When the reaction [C2H5O]* + Hf(NEtMe)4 → NEtMe* + [C2H5O]Hf(NEtMe)3 (Hf(NEtMe)4 = tetrakis(ethylmethylamido)hafnium) at a full inhibitor layer of ethanol (bound by EtOH → C2H5O* + ½ H2; 4.7 per nm²) on clean Cu(111) (1.48 nm² cell, gas at 10 Pa) is calculated with transition-state theory on optB88-vdW//r²SCAN+rVV10 (remark: not checked against measurements; from a constrained structure, not a true saddle; with estimated vibrations), the activation energy of the reaction from the adsorbed state, from the local Arrhenius slope at 250 °C is 0.80 eV, the log10 of the surface reaction rate constant relative to the adsorbed state, k in s⁻¹, T = 250 °C is 4.7 and the log10 of the reactive sticking coefficient at 250 °C is -8.4.